Computed values

HSE06 run on CoRu₃Y₂Si₄ (P4̄m2, #115) finished: electronic DOS in a window of about ±0.4 eV centered on the Fermi energy = 0.326 states/eV per atom
r2SCAN run on Nb₄Ti₂CN₅ (P1, #1) finished: electronic DOS in a window of about ±0.4 eV centered on the Fermi energy = 0.418 states/eV per atom
r2SCAN run on YZn2Al2 (Fmmm) finished: electronic DOS in a window of about ±0.4 eV centered on the Fermi energy = 0.256 states/eV per atom
PBEsol run on β-Hg (I4/mmm), neutral Hg vacancy, 32-atom cell finished: electronic DOS in a window of about ±0.4 eV centered on the Fermi energy = 0.221 states/eV per atom
PBEsol run on Ni₁₀PdCo (Imm2, #44), neutral Pd-on-Ni antisite defect (site 2 of 7), periodic cell with 36 atoms finished: electronic DOS in a window of about ±0.4 eV centered on the Fermi energy = 1.491 states/eV per atom, electron spin polarization in an energy window around E_F = -67.94 %, M_tot per cell = 24.95 Bohr magnetons, max. atomic spin moment m_s = 1.802 Bohr magnetons
r2SCAN+SOC run on Sr2PdAg3Zn4 (P-4m2), Hg substituting for Zn (site 1 of 3), 25% Hg finished: electronic DOS in a window of about ±0.4 eV centered on the Fermi energy = 0.445 states/eV per atom
r2SCAN run on Ga₂PdY₂ (C2/m, #12), Zn atom occupying a Ga lattice site (4-fold site), 12.5% Zn-doped finished: electronic DOS in a window of about ±0.4 eV centered on the Fermi energy = 0.655 states/eV per atom
vdW-DF-C09 run on 6H-FeBaO₃, Y atom occupying a Ba lattice site (site 2 of 2), 1 in every 6 substituted finished: electronic DOS in a window of about ±0.4 eV centered on the Fermi energy = 0.346 states/eV per atom, electron spin polarization in an energy window around E_F = -62.59 %, M_tot per cell = 19.35 Bohr magnetons, max. atomic spin moment m_s = 3.522 Bohr magnetons
HSE06 run on YIn3Te4 (R-3m) finished: electronic DOS in a window of about ±0.4 eV centered on the Fermi energy = 0.217 states/eV per atom
r2SCAN+rVV10+SOC run on SnZn₃Sr₂Ge₄ (P4̄m2, #115), neutral Zn-on-Ge antisite defect (site 1 of 3), periodic cell with 30 atoms finished: electronic DOS in a window of about ±0.4 eV centered on the Fermi energy = 0.252 states/eV per atom
PBEsol run on Cu₃YMg₃ (P6₃/m, #176) finished: electronic DOS in a window of about ±0.4 eV centered on the Fermi energy = 0.471 states/eV per atom, Hill shear modulus = 21.38 GPa, VRH Young's modulus = 56.70 GPa, elastic modulus C11 = 64.15 GPa, elastic modulus C12 = 35.83 GPa, elastic modulus C13 = 59.68 GPa
r2SCAN+SOC run on Zr3Pd2Al (P4/mmm) finished: electronic DOS in a window of about ±0.4 eV centered on the Fermi energy = 0.858 states/eV per atom
r2SCAN+D3(BJ) run on ZrTiSe4 (P2/m), Ta substituting for Ti, 1 in 4 finished: electronic DOS in a window of about ±0.4 eV centered on the Fermi energy = 0.332 states/eV per atom
PBEsol run on InZn₃Y₄ (R3̄m, #166), neutral Zn vacancy defect (8-fold site), periodic cell with 32 atoms finished: electronic DOS in a window of about ±0.4 eV centered on the Fermi energy = 0.878 states/eV per atom
HSE06 run on Pt₂Nb (Immm, #71), Cd atom occupying a Nb lattice site, 1 in every 9 substituted finished: electronic DOS in a window of about ±0.4 eV centered on the Fermi energy = 0.452 states/eV per atom
PBEsol run on Fe₆ZrP₄ (P6̄m2, #187), neutral Fe-on-P antisite defect (9-fold site), periodic cell with 33 atoms finished: electronic DOS in a window of about ±0.4 eV centered on the Fermi energy = 0.737 states/eV per atom
r2SCAN run on Ru₃Ta (C2/m, #12), neutral Ru vacancy defect (site 3 of 3), periodic cell with 32 atoms finished: electronic DOS in a window of about ±0.4 eV centered on the Fermi energy = 1.022 states/eV per atom
PBEsol run on TiTaFeCo (F-43m), neutral Ta-on-Fe antisite, 32-atom cell finished: electronic DOS in a window of about ±0.4 eV centered on the Fermi energy = 0.918 states/eV per atom, electron spin polarization in an energy window around E_F = 22.46 %, max. atomic spin moment m_s = 0.933 Bohr magnetons
r2SCAN run on AlCu₂PtSc₄ (R3̄m, #166), Ni atom occupying a Cu lattice site, 1 in every 8 substituted finished: electronic DOS in a window of about ±0.4 eV centered on the Fermi energy = 0.605 states/eV per atom
PBEsol+SOC run on Al₂Co₃Cu (P4/mmm, #123) finished: electronic DOS in a window of about ±0.4 eV centered on the Fermi energy = 0.929 states/eV per atom, max. atomic spin moment m_s = 0.476 Bohr magnetons, largest magnitude of the atomic orbital moment μ_L = 0.023 Bohr magnetons
r2SCAN+SOC run on SnPtS2Te2 (Imm2) finished: electronic DOS in a window of about ±0.4 eV centered on the Fermi energy = 0.178 states/eV per atom
r2SCAN+SOC run on WNb₂Si₃C₆ (P3m1, #156) finished: electronic DOS in a window of about ±0.4 eV centered on the Fermi energy = 0.263 states/eV per atom
HSE06 run on BiCu₂O₄ (C2/c, #15), Sn atom occupying a Bi lattice site, 1 in every 4 substituted finished: electronic DOS in a window of about ±0.4 eV centered on the Fermi energy = 0.104 states/eV per atom, electron spin polarization in an energy window around E_F = 73.92 %, M_tot per cell = 5 Bohr magnetons, max. atomic spin moment m_s = 0.700 Bohr magnetons
LDA+U run on Cu₂SrO₃ (Cmmm, #65), Br atom occupying an O lattice site (6-fold site), 1 in every 18 substituted finished: electronic DOS in a window of about ±0.4 eV centered on the Fermi energy = 0.313 states/eV per atom
HSE06+D3(BJ) run on Sn₄S₅SeTe₂ (Pm, #6) finished: electronic DOS in a window of about ±0.4 eV centered on the Fermi energy = 0.127 states/eV per atom
optB88-vdW run on Y5Ge3 (P63/mcm), Sc substituting for Ge, 8.33% Sc finished: electronic DOS in a window of about ±0.4 eV centered on the Fermi energy = 0.810 states/eV per atom
PBEsol run on CoRuMoTi₃ (P4mm, #99), neutral Ti vacancy defect (next to 4 Co, 4 Ru and 6 Ti), periodic cell with 24 atoms finished: electronic DOS in a window of about ±0.4 eV centered on the Fermi energy = 0.891 states/eV per atom, electron spin polarization in an energy window around E_F = -1.16 %, M_tot per cell = 0.963 Bohr magnetons, max. atomic spin moment m_s = 0.339 Bohr magnetons
r2SCAN run on Ir₂RhTe₆ (C2/m, #12) finished: electronic DOS in a window of about ±0.4 eV centered on the Fermi energy = 0.266 states/eV per atom
r2SCAN+D3(BJ) run on Au2InAl3 (P-4m2), Mg substituting for In, 1 in 4 finished: electronic DOS in a window of about ±0.4 eV centered on the Fermi energy = 0.295 states/eV per atom
r2SCAN run on Mo5Pt4 (I4/mmm) finished: electronic DOS in a window of about ±0.4 eV centered on the Fermi energy = 0.790 states/eV per atom
r2SCAN run on Sn₃Si₅Ge₈ (R3m, #160) finished: electronic DOS in a window of about ±0.4 eV centered on the Fermi energy = 0.049 states/eV per atom
r2SCAN+SOC run on Sc5Sn2Sb (I4/mcm), neutral Sb-on-Sc antisite (14-fold site), 32-atom cell (remark: doubtful: the average over energy may be far from the value at the Fermi level itself, and can even change the other way) finished: electronic DOS in a window of about ±0.4 eV centered on the Fermi energy = 0.926 states/eV per atom